Ru(0001) slab with H adatoms in threefold fcc sites at full monolayer coverage, C atom (bonded to H and 2 C, and to 2 Ru of the surface) of intact adsorbed 3-hexyne, 0.99 nm⁻² coverage / r²SCAN ΔSCF on r²SCAN+rVV10 geometries (remark: not checked against measurements; at best metastable, as a reacted form is lower; a bond of the surface opens) / core-level C 1s binding-energy shift (relative to C bonded to 2 C in gaseous hexyne, after adding the adsorbate-free surface's work function) -0.66 eV / initial-state part of the C 1s shift (relative to C bonded to 2 C in gaseous hexyne, after adding the adsorbate-free surface's work function) 2.60 eV / final-state (screening) part of the C 1s shift (relative to C bonded to 2 C in gaseous hexyne, after adding the adsorbate-free surface's work function) -3.26 eV
monoclinic ZrO2 (space group P21/c), interstitial N, charge -2, spin 1/2, about C1 symmetry / HSE (remark: this charge is never the stable one) / total spin-up minus spin-down population of the N atoms 0.75 electrons / total spin-up minus spin-down population of the O atoms 0.27 electrons / total spin-up minus spin-down population of the Zr atoms -0.02 electrons
gas-phase reaction Nb(NtBu)(NEt2)3 + NH3 → Nb(NtBu)(NH2)(NEt2)2 + HNEt2 / r²SCAN-D4//PBE0-D3(BJ) (remark: not checked against measurements) / 298 K reaction enthalpy 6.7 kJ mol⁻¹
CoSi2 (space group Fm-3m), off-center H on Co's site / PBEsol + defect scattering theory (remark: not checked against measurements) / specific residual resistivity (dilute limit) 11.0 μΩ cm per at.%
Cl atom loss from gas-phase TaCl₄⁻ to give TaCl₃⁻ / ωB97M-V//ωB97X-D3(BJ) (remark: not checked against measurements; a ground state's spin is unsure) / dissociation energy at 0 K 4.92 eV
AlN(0001), with OH on three in four of the top Al atoms and H2O on the rest, etch step *Al + *OH + HF(g) + NH3(g) → *Al-F + H2O(g) + NH3(g) (HF turning OH into H2O, with NH3 as the proton's relay), 1.00 nm² cell / HSE06-D3(BJ)//r²SCAN+rVV10 (remark: not checked against measurements; the polar slab has an unscreened field; the surface is metastable, as it has a lower form) / net energy change from separated reactants to separated products at the best site located -0.47 eV
Si adatom on Ru/Si-terminated Pnma Ru2Si(100), unreconstructed surface, lowest-energy termination / RPBE (remark: not checked against measurements; this ideal face wouldn't be stable in equilibrium) / ΔEf^eff vs. stoichiometric bulk at 300 °C -0.33 eV
gallium mononitride (GaN), Fe interstitial defect, charge +1, spin 3/2, about C3v symmetry, nucleus: N with 4 Ga at 1.95 to 2.00 Å, 2.47 Å from the atom with the most spin, mean of 3 alike / HSE / ¹⁴N isotropic hyperfine coupling constant 5.35 MHz / b(¹⁴N) in A∥ = a + 2b 0.77 MHz / quadrupolar coupling constant CQ for nitrogen-14 -0.34 MHz / ηQ 0.14 / spin density integrated over the atom's Voronoi cell 0.028 electrons / Ns↑ − Ns↓ in the atom's PAW sphere 0.005 electrons
zinc-blende AlAs (space group F-43m), Sb on Al's site, neutral, 1e20 defects/cm³ / PBEsol (partly with r²SCAN force constants) + T-matrix and Boltzmann transport (remark: the same calculation in r2SCAN missed its lab check; from a small supercell, whose images affect the defect strongly) / 300 K lattice thermal conductivity with phonon MFPs boundary-limited to 20 nm 5.67 W m⁻¹ K⁻¹ / 300 K lattice thermal conductivity with phonon MFPs boundary-limited to 100 nm 10.3 W m⁻¹ K⁻¹ / 300 K lattice thermal conductivity with phonon MFPs boundary-limited to 1000 nm 14.9 W m⁻¹ K⁻¹
an isolated pair of neutral Co and Tc atoms, lowest electronic state found, the interaction energy over the bare nuclei's repulsion / scalar-relativistic r²SCAN (remark: not checked against measurements; r2SCAN's free Co atom has a configuration that isn't the lowest in CCSD(T); r2SCAN's free Tc atom has a configuration that isn't the lowest in CCSD(T)) / Coulomb screening function at an internuclear distance of 1.5 Å 0.000455 / Coulomb screening function at an internuclear distance of 1.6 Å 0.000171 / Coulomb screening function at an internuclear distance of 1.8 Å -0.000106 / Coulomb screening function at an internuclear distance of 2 Å -0.000275
pyridine adsorbed on chlorinated monoclinic HfO2(-111), with 2.3 terminal Cl and 6.9 bridging Cl per nm², molecular adsorption, coverage 0.76 nm⁻² / rev-vdW-DF2//r²SCAN+rVV10 (remark: not checked against measurements) / Ead (negative values indicate attraction to the surface) -0.42 eV
wurtzite AlN with Li on 8.33% of the cation sites and Hf on 16.7% of the cation sites, stress-free, one quasi-random Al36Hf8Li4N48 cell / LDA (remark: not checked against measurements) / cell length a 3.191 Å / lattice parameter c 4.941 Å
amorphous Ga-Zn-O with Ga:Zn = 5:1, O atom (bonded to 3 Ga at 1.84 to 1.92 Å), undefected host, quenched structure no. 1 / HSE06 on r²SCAN geometries (remark: such values missed their lab check; a learned potential made the glass) / ¹⁷O NMR quadrupolar coupling parameter C_Q 4.97 MHz
Si(111), with one H on each top Si atom, etch step (*Si)3SiBr + HBr(g) → (*Si)2SiBr2 + *SiH (HBr breaking the Si-Si back bond), 1.15 nm² cell / r²SCAN+rVV10 (remark: this method missed its lab check on barriers; a higher saddle may lie on the way; a lower path may exist; other bonds change too) / Ea (from the adsorbed state) 1.98 eV / transition-state energy relative to the separated reactants 1.79 eV / reverse barrier from an intermediate 1.67 eV
clean Si(001)-(2×1) under −1.5% biaxial strain, reaction Sb (second layer) + Si (top layer) → Sb (top layer) + Si (second layer) (direct exchange between the top two layers; the two bonded atoms swap places directly, with no adatom or vacancy to help), periodic surface cell, 2.29 nm² / RPBE//r²SCAN+rVV10 (remark: not checked against measurements) / ΔrE -1.23 eV
the gas-phase dissociative ionization e⁻ + MoO2Cl(NEt2) → MoO2(NEt2) + Cl⁺ + 2 e⁻ / r²SCAN-D4//ωB97X-D3(BJ) (remark: not checked against measurements) / 0 K thermochemical limit for the reaction 17.51 eV
CH₃CH adsorbed on Ti₅Si₃(0001) exposing both Si and Ti atoms / r²SCAN+rVV10//rev-vdW-DF2 (remark: the same calculation in rev-vdW-DF2 missed its lab check; run without spin, with rev-vdW-DF2's change with spin added; the program warned about an electronic state) / ΔE_form (ref. CH₄(g) and H₂(g)) 0.52 eV
Ge(100)-(2×1), with one SH and one H on each dimer, and every SH on the same side of the row, recoil ejection of SH from the surface, whole SH group kicked along the outward surface normal, 1 S–Ge bond to the surface, group's S atom 0.23 Å below the topmost atom, 1.28 nm² cell, 0 K / RPBE on r²SCAN geometries (remark: the same calculation in r2SCAN missed its lab check on differences between elements' cohesive energies) / energy required to fully detach neutral SH without re-optimisation of either fragment 2.68 eV
gas-phase reaction LaF3 → LaF2 + F / a collision-limit estimate on PBE0-D3(BJ) (remark: not checked against measurements) / log10 of the upper limit to the high-pressure-limit rate constant (s⁻¹) at 200 °C -53.3 / log10 of the upper limit to the high-pressure-limit rate constant (s⁻¹) at 300 °C -41.1 / log10 of the upper limit to the high-pressure-limit rate constant (s⁻¹) at 400 °C -32.5
one added water molecule (whole or as two hydroxyls) in amorphous In-Ga oxide (In:Ga = 1:5), charge 0, as two hydroxyls, with O bonded to Ga at 1.89 Å, In at 2.20 Å, Ga at 2.26 Å, and O bonded to Ga at 1.93 Å, Ga at 1.94 Å / r²SCAN (remark: a learned potential made the glass) / ω_max of the defect (harmonic, host fixed) 3572 1/cm / ⟨q_Bader⟩ of those O atoms -1.29 e
fcc caesium, geometry optimized at the r²SCAN level / LAK + Boltzmann transport with a constant mean free path (remark: not checked against measurements) / transverse ordinary magnetoresistance Δρ/ρ0 (three-axis mean, B × mean free path = 100 T·nm) 0.025 % / transverse ordinary magnetoresistance Δρ/ρ0 (three-axis mean, B × mean free path = 1000 T·nm) 0.70 % / orbital contribution to the longitudinal magnetoresistance at Bλ = 100 T nm, averaged over x, y and z 0.031 % / orbital contribution to the longitudinal magnetoresistance at Bλ = 1000 T nm, averaged over x, y and z 0.81 %
transition state (TS) of MoOF₄(g) + C₆H₅OH(g) → MoO(OC₆H₅)F₃(g) + HF(g), singlet path; second reactant: a molecular model of a phenolic hydroxyl; surface modeled: an oxidised carbon mask, or a resist / ωB97X-D3(BJ) / r(Mo–F) for the bond being broken 2.20 Å / Mayer bond order (MBO) of the Mo–F bond being broken 0.42 / r(H–O) for the bond being broken 1.18 Å / Mayer bond order (MBO) of the H–O bond being broken 0.49 / length of the developing molybdenum–oxygen bond 2.06 Å / Mo–O Mayer bond order (forming bond) 0.62
Si-doped ZnO (P63mc, 2.78% of Zn sites substituted, 1.2×10²¹ cm⁻³), neutral dopants on a regular lattice, r2SCAN cell of the dopant-free crystal, SOC off / HSE06 on r²SCAN geometries (remark: not checked against measurements) / scattering potential of the dopant for conduction electrons (product of cell volume and r.m.s. matrix element, wave vector change 0.60 Å⁻¹, 1.05 eV from the band edge) 52 eV Å³
A-type lanthanum sesquioxide, missing La atom, overall spin moment 1 μB when the defect charge is 0, 0 μB when it is -1, metastable arrangement when it is 0 / DD-r²SCAN (remark: the same atoms are lower as another defect) / ΔQ (0/-1) 3.78 amu^½ Å / largest atomic displacement between the 0 and -1 charge states 0.28 Å